Calculated properties

With CCSD(T)//ωB97X-D3(BJ), we obtain for SiHFCl⁻ formation by electron attachment to gas-phase SiHF₂Cl with loss of a neutral fluorine atom (remark: not checked against measurements) a reaction threshold energy from thermochemistry at 0 K of 4.83 eV. With r2SCAN-D4//ωB97X-D3(BJ), we obtain for the process e⁻ + AsH(NH₂) → AsH + NH₂⁻ (dissociative attachment, gas phase) (remark: not checked against measurements) a reaction threshold energy from thermochemistry at 0 K of 2.12 eV. With CCSD(T)//ωB97X-D3(BJ), we obtain for the gas-phase DI process e⁻ + BBr₂(SH) → 2e⁻ + BBr₂⁺ + SH (remark: not checked against measurements) a reaction threshold energy from thermochemistry at 0 K of 11.55 eV. With CCSD(T)//ωB97X-D3(BJ), we obtain for ScI(OH)⁻ formation by electron attachment to gas-phase ScI₂(OH) with loss of a neutral iodine atom (remark: not checked against measurements) a reaction threshold energy from thermochemistry at 0 K of 2.56 eV. Calculations on the electron-induced cleavage of a free InCl₃(CO) molecule into neutral InCl₃, the CO⁺ fragment ion and 2 outgoing electrons with CCSD(T)//ωB97X-D3(BJ) (remark: not checked against measurements) yield a reaction threshold energy from thermochemistry at 0 K of 14.34 eV. With ωB97M-V//ωB97X-D3(BJ), we obtain for RhBr₃⁻ formation by electron attachment to gas-phase RhBr₄ with loss of a neutral bromine atom (remark: not checked against measurements; unsure, as CCSD(T) disagrees; a ground state's spin is unsure) a reaction threshold energy from thermochemistry at 0 K of -2.82 eV. Calculations on the gas-phase dissociative ionization e⁻ + MoCpF2 → MoCpF⁺ + F + 2 e⁻ with ωB97M-V//ωB97X-D3(BJ) (remark: not checked against measurements; a ground state's spin is unsure) yield a reaction threshold energy from thermochemistry at 0 K of 11.50 eV. With ωB97M-V//ωB97X-D3(BJ), we obtain for the gas-phase dissociative electron attachment e⁻ + GeH2MeCl → GeH2Me⁻ + Cl (remark: not checked against measurements) a reaction threshold energy from thermochemistry at 0 K of 2.84 eV. Calculations on the gas-phase dissociative ionization e⁻ + CHFBrI → CHFBr⁺ + I + 2 e⁻ with r2SCAN-D4//ωB97X-D3(BJ) yield a reaction threshold energy from thermochemistry at 0 K of 10.36 eV. Calculations on the gas-phase dissociative ionization e⁻ + TaCl(OEt) → Ta(OEt)⁺ + Cl + 2 e⁻ with PBE0-D3(BJ)//ωB97X-D3(BJ) (remark: not checked against measurements; a ground state's spin is unsure) yield a reaction threshold energy from thermochemistry at 0 K of 11.66 eV. With r2SCAN-D4//ωB97X-D3(BJ), we obtain for the gas-phase dissociative ionization e⁻ + CF2ClI → CFClI + F⁺ + 2 e⁻ a reaction threshold energy from thermochemistry at 0 K of 22.19 eV. With PBE0-D3(BJ)//ωB97X-D3(BJ), we obtain for the reaction HfF₂Cl(g) + e⁻ → HfF₂(g) + Cl⁻(g) (remark: not checked against measurements; the spin-orbit correction may lower a closed shell slightly too much) a reaction threshold energy from thermochemistry at 0 K of 1.72 eV. With B2GP-PLYP-D3(BJ)//ωB97X-D3(BJ), we obtain for the gas-phase ion-pair formation e⁻ + IrMeF3 → IrF3⁻ + CH3⁺ + e⁻ (remark: not checked against measurements; a ground state's spin is unsure) a reaction threshold energy from thermochemistry at 0 K of 8.95 eV. With B2GP-PLYP-D3(BJ)//ωB97X-D3(BJ), we obtain for the gas-phase dissociative ionization e⁻ + GaMe3(NHMe2) → GaMe2(NHMe2)⁺ + CH3 + 2 e⁻ (remark: not checked against measurements) a reaction threshold energy from thermochemistry at 0 K of 8.00 eV. Calculations on the electron-induced dipolar dissociation of gaseous NbO(OH)₂ into O⁻ and Nb(OH)₂⁺ with PBE0-D3(BJ)//ωB97X-D3(BJ) (remark: not checked against measurements) yield a reaction threshold energy from thermochemistry at 0 K of 12.80 eV. With PBE0-D3(BJ)//ωB97X-D3(BJ), we obtain for e + WCl₄(OH) → Cl + WCl₃(OH)+ + 2e (dissociative ionization, gas phase) (remark: not checked against measurements) a reaction threshold energy from thermochemistry at 0 K of 10.83 eV. Calculations on dissociative electron capture by gaseous NiCl₂(NH₃) to form the NiCl₂⁻ anion and neutral NH₃ with r2SCAN-D4//ωB97X-D3(BJ) (remark: not checked against measurements) yield a reaction threshold energy from thermochemistry at 0 K of -1.46 eV. With CCSD(T)//ωB97X-D3(BJ), we obtain for free-electron attachment to gas-phase Ga(O₂CH) producing the atomic gallium anion and neutral O₂CH (remark: not checked against measurements; an atom's spin-orbit lowering may be too small) a reaction threshold energy from thermochemistry at 0 K of 4.64 eV. Calculations on the gas-phase ion-pair process e⁻ + C₂H₃ → CH₂⁺ + CH⁻ + e⁻ (parent molecule: vinyl radical) with r2SCAN-D4//ωB97X-D3(BJ) (remark: not checked against measurements) yield a reaction threshold energy from thermochemistry at 0 K of 16.19 eV. With B2GP-PLYP-D3(BJ)//ωB97X-D3(BJ), we obtain for the gas-phase dissociative electron attachment e⁻ + MoCl(CO)5 → Mo(CO)5 + Cl⁻ (remark: not checked against measurements) a reaction threshold energy from thermochemistry at 0 K of -1.03 eV. Calculations on e + RuCl₂Br → Br + RuCl₂+ + 2e (dissociative ionization, gas phase) with CCSD(T)//ωB97X-D3(BJ) (remark: not checked against measurements) yield a reaction threshold energy from thermochemistry at 0 K of 11.66 eV. With B2GP-PLYP-D3(BJ)//ωB97X-D3(BJ), we obtain for the gas-phase dissociative electron attachment e⁻ + GeMe3(OSiH3) → GeMe3 + SiH3O⁻ (remark: not checked against measurements) a reaction threshold energy from thermochemistry at 0 K of 1.71 eV. With PBE0-D3(BJ)//ωB97X-D3(BJ), we obtain for the electron-induced cleavage of a free MoCl₅(SH) molecule into neutral MoCl₅, the SH⁺ fragment ion and 2 outgoing electrons (remark: not checked against measurements) a reaction threshold energy from thermochemistry at 0 K of 11.11 eV. Calculations on dissociative electron capture by gaseous SbH₂(SiH₃) to form the SbH₂⁻ anion and neutral SiH₃ with B2GP-PLYP-D3(BJ)//ωB97X-D3(BJ) (remark: not checked against measurements) yield a reaction threshold energy from thermochemistry at 0 K of 1.20 eV. Calculations on the gas-phase dissociative ionization e⁻ + Ti(MeCp)I3 → TiI3⁺ + MeCp + 2 e⁻ with ωB97M-V//ωB97X-D3(BJ) (remark: not checked against measurements) yield a reaction threshold energy from thermochemistry at 0 K of 11.78 eV. Calculations on the gas-phase dissociative ionization e⁻ + ZnCl2(SMe2) → ZnCl2 + Me2S⁺ + 2 e⁻ with r2SCAN-D4//ωB97X-D3(BJ) (remark: not checked against measurements) yield a reaction threshold energy from thermochemistry at 0 K of 9.22 eV. With ωB97M-V//ωB97X-D3(BJ), we obtain for the gas-phase ion-pair formation e⁻ + GeH(OMe) → Ge(OMe)⁺ + H⁻ + e⁻ (remark: not checked against measurements) a reaction threshold energy from thermochemistry at 0 K of 8.55 eV. With B2GP-PLYP-D3(BJ)//ωB97X-D3(BJ), we obtain for the gas-phase dissociative electron attachment e⁻ + Zr(OtBu)2 → Zr(OtBu) + OtBu⁻ (remark: not checked against measurements; spin-contaminated) a reaction threshold energy from thermochemistry at 0 K of 3.32 eV. With r2SCAN-D4//ωB97X-D3(BJ), we obtain for the gas-phase ion-pair formation e⁻ + GeF2(OH)2 → GeF(OH)2⁺ + F⁻ + e⁻ (remark: not checked against measurements) a reaction threshold energy from thermochemistry at 0 K of 10.51 eV. With ωB97M-V//ωB97X-D3(BJ), we obtain for the gas-phase dissociative electron attachment e⁻ + ZnMe(OAc) → Zn(OAc) + CH3⁻ (remark: not checked against measurements) a reaction threshold energy from thermochemistry at 0 K of 3.12 eV. With PBE0-D3(BJ)//ωB97X-D3(BJ), we obtain for the gas-phase dissociative ionization e⁻ + dmae → CH2NMe2 + HCHO⁺ + 2 e⁻ (parent molecule: 2-dimethylaminoethoxyl radical) (remark: not checked against measurements) a reaction threshold energy from thermochemistry at 0 K of 11.06 eV. Calculations on the gas-phase ion-pair formation e⁻ + PhNMe2 → C8H10N⁺ (SMILES [CH2]N(C)c1ccccc1) + H⁻ + e⁻ (parent molecule: N,N-dimethylaniline) with B2GP-PLYP-D3(BJ)//ωB97X-D3(BJ) (remark: not checked against measurements) yield a reaction threshold energy from thermochemistry at 0 K of 8.78 eV.